forsterite (Mg2SiO4) [Pnma, #62], uniaxial strain ε = -1.5% along [100]; PBEsol; computed smallest direct gap: 4.715 eV [lab value: unstrained Mg2SiO4 (forsterite, Pnma): band gap = 8.8 eV]
KAlTe2 [I4/mcm]; WC; computed smallest direct gap: 1.712 eV
fluorite-type SiO2; r²SCAN+D3(BJ) (remark: doubtful: it includes the strain energy of another functional's geometry); energy relative to the P6222 structure: 1259 meV/atom
YAlN2 [R-3m, #166]; PET-OMat-S (machine-learned potential) (remark: without LO-TO splitting); top optical phonon: 607 cm⁻¹
HfSi2O6 [C222, #21], sheared by +4.5% between the [001] and [100] axes; revPBE; computed smallest direct gap: 5.400 eV
AgSeVO5 [Pbcm, #57], +0.75% (100) biaxial strain; PBEsol; hole mass (harmonic mean over directions): 3.557 m_e; energy relative to the unstrained cell: 0.629 meV/atom; mean in-plane stress, positive in tension: 1.055 GPa
Ca2TiSnO6 [Amm2]; r²SCANh; computed smallest direct gap: 4.613 eV
WReSe3Te [P3m1]; PBE+D3(BJ); density of states within about 0.2 eV of the Fermi level: 0.414 states/eV per atom; shear modulus (Hill average): 38.23 GPa; Young's modulus (Hill average): 92.73 GPa; elastic constant C11: 156.8 GPa; elastic constant C12: 20.79 GPa; elastic constant C13: 24.22 GPa
4H-SiC; PBE+D4; energy relative to the R3m structure: 0.04 meV/atom
Ga3B3N5As [P3m1, #156], -0.8% (0001) biaxial strain; PBEsol (remark: doubtful); density of states within about 0.4 eV of the Fermi level: 0.110 states/eV per atom
ZnHgSeTe [R3m, #160], (10-10) in-plane biaxial strain of -4.5%, no out-of-plane cell relaxation; PBE (remark: doubtful: so small a gap may close between the k-points); computed band gap: 0.0 eV
B3PAsSb [P3m1, #156]; revPBE; volume: 15 Å³ per atom